{"compound": "SnHf₂Te₃H₆", "space_group": "#8", "method": "r²SCAN", "lowest q = 0 optical phonon frequency ν_opt (minus sign if imaginary) [cm^-1]": 19.49}
{"compound": "CdHg3ZnTe5", "space_group": "R3m", "method": "r²SCAN", "lowest q = 0 optical phonon frequency ν_opt (minus sign if imaginary) [cm^-1]": 16.78, "κl,avg (300 K) [W/mK]": 1.044, "lattice thermal conductivity perpendicular to the c axis at 300 K [W/mK]": 1.224, "average lattice thermal conductivity of the isotopically pure crystal at 300 K [W/mK]": 1.049}
{"compound": "PbSn₃S₈", "space_group": "#148", "method": "HSE", "E_f [eV per atom]": -0.19}
{"compound": "NbBaNO₂", "space_group": "#99", "method": "MACE-MPA-0 (machine-learned potential)", "E_f [eV per atom]": -2.28}
{"compound": "ZrSe5", "space_group": "Cmcm", "method": "rVV10", "E_f [eV per atom]": -0.65}
{"compound": "ZnSc₃C", "space_group": "#221", "method": "MS0", "V/N [Å³ per atom]": 18.5}
{"compound": "SnGeO4", "space_group": "I-4m2", "system": "-0.8% biaxial strain in the (001) plane", "method": "MACE-MPA-0+D3(BJ) (machine-learned potential)", "V/N [Å³ per atom]": 12.3}
{"compound": "YCsO₂", "space_group": "#194", "method": "RS-DDH", "calculated energy gap [eV]": 4.87}